DFT results

Ta4AlC3 MAX phase; HSE06+D3 (remark: the same as without the splitting, since it is a metal in HSE06+D3); top Γ-point phonon frequency ν_max with the long-range dipole-dipole (LO-TO) correction 763 cm⁻¹
cubic BAs in F-43m; DFT-PBEsol; top Γ-point phonon frequency ν_max with the long-range dipole-dipole (LO-TO) correction 695 cm⁻¹; longitudinal optical phonon frequency at the Γ point 695 cm⁻¹ [lab value: zone-centre LO phonon 714 cm⁻¹ (zinc blende, Raman scattering)]
Be (beryllium) in P6_3/mmc, #194; PBE0 (remark: the same as without the splitting, since it has no polar mode); top Γ-point phonon frequency ν_max with the long-range dipole-dipole (LO-TO) correction 715 cm⁻¹
Ruddlesden-Popper Sr2TiO4 in I4/mmm; DFT-r2SCAN; top Γ-point phonon frequency ν_max with the long-range dipole-dipole (LO-TO) correction 727 cm⁻¹
nine-layer rhombohedral barium ruthenium trioxide; DFT-PBE (remark: the same as without the splitting, since it is a metal in PBE); top Γ-point phonon frequency ν_max with the long-range dipole-dipole (LO-TO) correction 615 cm⁻¹
galena (PbS) in Fm-3m; DFT-r2SCAN; top Γ-point phonon frequency ν_max with the long-range dipole-dipole (LO-TO) correction 221 cm⁻¹; longitudinal optical phonon frequency at the Γ point 221 cm⁻¹ [lab value: zone-centre LO phonon 223 cm⁻¹ (cubic)]
GdFeO3 (gadolinium ferrite) in Pnma, #62; DFT-r2SCAN (remark: with HSE06's ε∞); top Γ-point phonon frequency ν_max with the long-range dipole-dipole (LO-TO) correction 666 cm⁻¹
orthorhombic Sb2Se3 in Pnma; revPBE+D3; top Γ-point phonon frequency ν_max with the long-range dipole-dipole (LO-TO) correction 215 cm⁻¹
Ba2YCu3O7 in Pmmm; PBE+D3 (remark: the same as without the splitting, since it is a metal in PBE+D3); top Γ-point phonon frequency ν_max with the long-range dipole-dipole (LO-TO) correction 576 cm⁻¹
rocksalt cadmium monoxide; rVV10 (remark: the same as without the splitting, since it is a metal in rVV10); top Γ-point phonon frequency ν_max with the long-range dipole-dipole (LO-TO) correction 239 cm⁻¹ [lab value: zone-centre LO phonon 527 cm⁻¹ (cubic)]
xenotime YPO4 in I41/amd; revPBE; top Γ-point phonon frequency ν_max with the long-range dipole-dipole (LO-TO) correction 1120 cm⁻¹
B3 aluminium arsenide; r2SCANh; top Γ-point phonon frequency ν_max with the long-range dipole-dipole (LO-TO) correction 404 cm⁻¹; longitudinal optical phonon frequency at the Γ point 404 cm⁻¹ [lab value: zone-centre LO phonon 50 meV, or 403 cm⁻¹ (approximate value)]
rocksalt muriate of potash in Fm-3m, #225; PBE0; top Γ-point phonon frequency ν_max with the long-range dipole-dipole (LO-TO) correction 203 cm⁻¹; longitudinal optical phonon frequency at the Γ point 203 cm⁻¹ [lab value: zone-centre LO phonon 212 cm⁻¹ (derived from TO frequency and measured dielectric constants, Lyddane-Sachs-Teller relation)]
orthorhombic aluminium tungstate; DFT-r2SCAN; top Γ-point phonon frequency ν_max with the long-range dipole-dipole (LO-TO) correction 1059 cm⁻¹
EuPd2Si2 in I4/mmm; BLYP (remark: the same as without the splitting, since it is a metal in BLYP); top Γ-point phonon frequency ν_max with the long-range dipole-dipole (LO-TO) correction 297 cm⁻¹
inverse spinel diiron nickel tetraoxide in Imma, #74; rev-vdW-DF2 (remark: the same as without the splitting, since it is a metal in rev-vdW-DF2); top Γ-point phonon frequency ν_max with the long-range dipole-dipole (LO-TO) correction 611 cm⁻¹
Ti3GeC2 MAX phase; DFT (LDA) (remark: the same as without the splitting, since it is a metal in LDA); top Γ-point phonon frequency ν_max with the long-range dipole-dipole (LO-TO) correction 692 cm⁻¹
B1 rubidium chloride; DFT-HSE06; top Γ-point phonon frequency ν_max with the long-range dipole-dipole (LO-TO) correction 166 cm⁻¹; longitudinal optical phonon frequency at the Γ point 166 cm⁻¹ [lab value: zone-centre LO phonon 171 cm⁻¹ (at 77 or 295 K)]
Mn3O4 in I41/amd; r2SCAN+D3 (remark: D3 may have made this false; with HSE06's ε∞); top Γ-point phonon frequency ν_max with the long-range dipole-dipole (LO-TO) correction 712 cm⁻¹
rocksalt ytterbium(II) sulfide; revPBE+D3 (remark: the same as without the splitting, since it is a metal in revPBE+D3); top Γ-point phonon frequency ν_max with the long-range dipole-dipole (LO-TO) correction 247 cm⁻¹ [lab value: zone-centre LO phonon 272 cm⁻¹ (IR)]
zircon-type lutetium vanadate in I4_1/amd, #141; RPBE; top Γ-point phonon frequency ν_max with the long-range dipole-dipole (LO-TO) correction 911 cm⁻¹
antifluorite dimagnesium silicide; BLYP; top Γ-point phonon frequency ν_max with the long-range dipole-dipole (LO-TO) correction 324 cm⁻¹; longitudinal optical phonon frequency at the Γ point 324 cm⁻¹ [lab value: zone-centre LO phonon 350 cm⁻¹ (300 K, free-carrier Drude term subtracted, dispersive Fourier reflection spectroscopy)]
chalcopyrite ZnSnP2 in I-42d; revPBE; top Γ-point phonon frequency ν_max with the long-range dipole-dipole (LO-TO) correction 335 cm⁻¹
ZrS3 in P21/m; r2SCAN+D3; top Γ-point phonon frequency ν_max with the long-range dipole-dipole (LO-TO) correction 541 cm⁻¹